freestanding (100)-oriented nonpolar Pbcn HfO₂ thin film with a thickness of 6 cation layers, indexed on a 4.9 × 5.7 × 5.2 Å cell, at +3% biaxial strain, bare by r2SCAN+rVV10 (remark: not checked against measurements) => mean interplanar spacing of cation planes 1 and 2 over both film surfaces, indexed from each surface inwards 2.348 angstrom, mean interplanar spacing of cation planes 2 and 3 over both film surfaces, indexed from each surface inwards 2.358 angstrom, mean interplanar spacing of cation planes 3 and 4 over both film surfaces, indexed from each surface inwards 2.358 angstrom
a free-standing (011) film of 8 cation layers cut from antipolar orthorhombic (Pbca) ZrO2, indexed on a 10.1 × 5.3 × 5.1 Å cell, with 6 H2O taken up on each face per 74 Å² cell by r2SCAN+rVV10 (remark: not checked against measurements) => mean interplanar spacing of cation planes 1 and 2 over both film surfaces, indexed from each surface inwards 1.782 angstrom, mean interplanar spacing of cation planes 2 and 3 over both film surfaces, indexed from each surface inwards 1.858 angstrom, mean interplanar spacing of cation planes 3 and 4 over both film surfaces, indexed from each surface inwards 1.817 angstrom, mean interplanar spacing of cation planes 4 and 5 over both film surfaces, indexed from each surface inwards 1.838 angstrom
free-standing Hf₀.₅Zr₀.₅O₂ slab (parent phase: polar orthorhombic Pca21, orientation: (110), cation layers: 8), polar axis c, Hf and Zr in alternate planes, at +3% biaxial strain, bare by r2SCAN+rVV10 (remark: not checked against measurements) => mean interplanar spacing of cation planes 1 and 2 over both film surfaces, indexed from each surface inwards 1.205 angstrom, mean interplanar spacing of cation planes 2 and 3 over both film surfaces, indexed from each surface inwards 2.248 angstrom, mean interplanar spacing of cation planes 3 and 4 over both film surfaces, indexed from each surface inwards 1.410 angstrom, mean interplanar spacing of cation planes 4 and 5 over both film surfaces, indexed from each surface inwards 2.143 angstrom